DFT results

[hybrid DFT (HSE06)] Pb4SnSe2Te3 in Cm, (010) facet, t_film = 4.4 Å: theoretical lowest direct bandgap = 1.847 eV
[hybrid DFT (HSE06)] calcium tin telluride CaSn2Te3, thin film exposing the (001) face, approx. thickness: 13 Å, orientation: {110} (parent cubic basis), substitution: S for outermost Te: theoretical lowest direct bandgap = 1.097 eV
[hybrid DFT (HSE06)] NaAcPo2 in R-3m: theoretical lowest direct bandgap = 2.312 eV
[HISS] Sr5N2S2 in C2/m, (010) facet, t_film = 7.3 Å: theoretical lowest direct bandgap = 1.664 eV